Calculated properties

DFT-PBEsol run on thortveitite-type Y2Si2O7, neutral native yttrium interstitial (Y_i), cell size N_atoms = 33 finished: total spin magnetic moment of the cell = 0.995 μB, maximum site-projected spin moment = 0.193 μB
PBEsol+U run on WMoS3O, nanosheet (remark: doubtful) finished: conduction band minimum below the vacuum level = 4.37 eV
PBE+D3 run on Rb2SnBrCl5 (I4mm) (remark: doubtful) finished: harmonic mean of the directional hole effective masses = 1.705 m0
DFT-PBE run on Rb2LiFeF6 (P-3m1), (11-20) surface, 12.1 Å film finished: conduction band minimum below the vacuum level = 4.68 eV
DFT-r2SCAN run on Y2O2Te (I4/mmm) finished: calculated widest DOS gap near the Fermi level EF = 1.428 eV, calculated E_gap (HOMO-LUMO) = 1.428 eV
PET-OMAD-S+D3(BJ) (machine-learned potential) run on CaCdZn2Br8 (P-1) finished: bulk modulus K = 26 GPa
DFT-PBE run on ordered In0.25Ga0.25Al0.5N (100) (I-4), 4.6 Å thick layer finished: calculated band gap = 0.86 eV
TPSS run on TiZr5N6 (P-6m2), substitutional niobium impurity at the zirconium site (NbZr) (site 2 of 3), 20% Nb doping finished: density of electronic states g(E) within roughly 0.4 eV on either side of the Fermi level = 0.318 states/eV per atom